r2SCAN on HSE06 geometries run on hexagonal La2O3 (P-3m1), copper incorporated on the lanthanum sublattice, charge -1, spin 1/2, about Cs symmetry, nucleus: La with 7 O at 2.34 to 2.94 Å, 5.01 Å from the atom with the most spin (remark: hardly checked against measurements for such a metal; the isotropic part lacks core polarization) finished: ¹³⁹La isotropic hyperfine coupling constant = 10.6 MHz, b(¹³⁹La) (A∥ = a_iso + 2b) = 3.02 MHz